Simulation summary

Task: estimate the LAK result for W6C5 (C2/m) (remark: doubtful: it includes the strain energy of another functional's geometry).
Answer: E_form 0.2 eV/atom

Q: What does PBEsol give for MoZrN2 (P4/mmm) (on the lattice of HfZrN2)?
A: The elastic constant C13 is 110.5 GPa, the elastic constant C33 is 461.2 GPa, the elastic constant C44 is 83.07 GPa, the VRH Poisson's ratio is 0.317, the longitudinal acoustic velocity (polycrystalline average) is 6.755 km/s and the polycrystalline shear wave velocity is 3.499 km/s.

Q: What does PET-MAD-S 1.6 (machine-learned potential) give for rhombohedral SnSi₄C₅ (R3m) (-0.75% biaxial strain parallel to (101̄0))?
A: The V/N is 11 Å^3/atom.

Q: What does r2SCAN give for Sr2Ca2V3O10 (I4/mmm)?
A: The total magnetic moment per atom is 0.2 μB per atom.

Q: What does GLLB-SC give for tetragonal GeSi₅N₈ (I4̄) (-1% biaxial strain parallel to (110)) (remark: doubtful)?
A: The hole effective mass (harmonic mean over directions) is 1.620 m_e.

Task: estimate the CHGNet 0.3.0 (machine-learned potential) result for Sr2HfTiO6 (P4/mmm).
Answer: V/N 13 Å^3/atom

Q: What does LAK give for MnFePtCo5 (Pmmm)?
A: The total magnetic moment per atom is 2.0 μB per atom.

Task: estimate the PBE result for PdBrI (R3m).
Answer: electronic density of states near the Fermi level (within about 0.4 eV) 1.202 states/eV per atom